compound; case; theory; remark; result
H diffusion along the Σ3 (111)[1-10] symmetric tilt grain boundary in fcc Al; -; RPBE; the same calculation in r2SCAN missed its lab check; "migration barrier of the interstitial H (along [1-10]) 0.18 eV; migration barrier of the interstitial H (along [11-2]) 0.18 eV"
H diffusion along the (20-21)[1-210] symmetric tilt grain boundary in hcp Ru; -; RPBE; the same calculation in r2SCAN missed its lab check; "migration barrier of the interstitial H (along [1-210]) 0.08 eV; migration barrier of the interstitial H (along [10-1-4]) 0.81 eV"
H diffusion along the coincidence interface of Mo(110) with N-terminated wurtzite AlN(000-1); matched at 6:5 surface cells, rotated by 19.5°, AlN strained by 1.4% and -0.6%; r2SCAN meta-GGA; "this method missed its lab check; an idealized interface"; "migration barrier of the interstitial H (along [-111]) 0.71 eV; migration barrier of the interstitial H (along [1-12]) 0.71 eV"